Calculated properties

We ran optB88-vdW//rev-vdW-DF2 on Ru(Me-amd)(CO) adsorbed on Ru(10-15) (Me-amd: N,N'-dimethylacetamidinate) (remark: the same calculation in rev-vdW-DF2 missed its lab check) and found that its formation energy relative to Ru(s), CH4(g), NH3(g), H2O(g) and H2(g) is 3.06 eV.
We ran DFT (PBEsol) on sulfur on a lattice site in carbon (Fd-3m) (net charge: +1, unpaired electrons: 1) (remark: from a small supercell, whose images affect the defect strongly; the force constants are rough) and found that its S–C stretching force constant for the 3 nearest C neighbors is 18.3 eV/Å² and its k_stretch(S–C) for the 4th nearest C is 10.6 eV/Å².
When gaseous SiMeF3 (name: trifluoro(methyl)silane) is calculated with ωB97X-D3(BJ), the silicon–carbon distance is 1.831 Å, the Si–F distance (center to ligand) is 1.585 Å, the C–Si–F interatomic angle is 112 deg and the F–Si–F angle is 107 deg.
When the Si-Si bond-breaking attack of OH⁻(aq) on the SiH2(OH)-SiH2F cluster model of silicon (associative attack at 1 molar etchant, with 3 more water molecules included explicitly) is calculated with ωB97M-V/SMD//B3LYP-D4 (remark: this method missed its lab check; the change with temperature is unreliable), the Gibbs free energy barrier at 80 °C (largest rise from the reactants or any preceding minimum) is 44.8 kJ/mol and the per-bond log10 TST rate (rate in s⁻¹) for 1 M etchant at T = 80 °C is 6.2.